Computed values

dissociative electron attachment to gas-phase LaBr3 yielding LaBr2⁻ + Br by CCSD(T)//ωB97X-D3(BJ) (remark: not checked against measurements) → thermochemical threshold energy at 0 K 3.09 eV
F⁻ + IrHF2⁺ ion-pair channel of gas-phase IrHF3 under electron impact by r²SCAN-D4//ωB97X-D3(BJ) (remark: not checked against measurements) → thermochemical threshold energy at 0 K 9.94 eV